When a P atom (bonded to 3 H, and to Ru of the surface) of intact adsorbed PH3 on H_fcc/Ru(0001) at θ_H = 1 (at a coverage of 0.99/nm²) is calculated with r²SCAN+rVV10, the bond length d(P-H) is 1.41 Å, the phosphorus–ruthenium bond distance to the surface is 2.29 Å and the z coordinate relative to the highest non-hydrogen atom of the slab without adsorbate is 2.6 Å.
We ran a mean-field microkinetic model on r²SCAN+rVV10//rev-vdW-DF2 (worse than guessing on published processes) on thermal atomic layer deposition of Rh on Rh(111) using [RhCl(PF3)2]2 and H2 (doses: 10 Pa for 2 s then 100 Pa for 10 s, with 5 s purges) (remark: this model missed its lab check; the slab's lower magnetic state isn't used; no growth of Rh; that may be false, as this functional puts deposition too far uphill) and found that its net Rh gain per ALD cycle at a substrate temperature of 100 °C is 0.012 atoms/nm².
When Hf0.5Zr0.5O2 in the polar orthorhombic Pca2_1 structure with Gd replacing 12.5% and Ge replacing 6.25% of the cations, charge-balanced by vacancies on 3.12% of the O sites (fully relaxed (zero stress), one Hf13Zr13Gd4Ge2O62 SQS realization, single ferroelectric domain, Voigt axes 1 ∥ long lattice vector and 3 ∥ P counted from fluorite) is calculated with DFT-r2SCAN (remark: not checked against measurements), the piezoelectric strain coefficient d33 is -1.2 pm/V, the piezoelectric strain coefficient d31 is 0.2 pm/V, the piezoelectric strain coefficient d32 is -1.6 pm/V, the piezoelectric strain coefficient d15 is 4.9 pm/V, the piezoelectric strain coefficient d24 is 17.1 pm/V and the d33,f (clamped film, along c) is -1.67 pm/V.
We ran r²SCAN+rVV10 on the reaction O-H* + HfCl4 → O-HfCl3* + HCl at a full inhibitor layer of dichlorodimethylsilane (bound by SiMe2Cl2 + H* → SiC2H6Cl* + HCl; 2.8 per nm²), less one molecule per cell, on a-SiO2 slab with 4.1 surface OH per nm² (1.45 nm² periodic slab model) (remark: one patch of a glass that a learned potential made; the slab has a lower form) and found that its Bader atomic charge of the O atom taking part in the reaction, at the transition state is -1.50 e, its Bader atomic charge of the H atom taking part in the reaction, at the transition state is 0.45 e, its Bader atomic charge of the Hf atom taking part in the reaction, at the transition state is 2.50 e and its Bader atomic charge of the Cl atom taking part in the reaction, at the transition state is -0.48 e.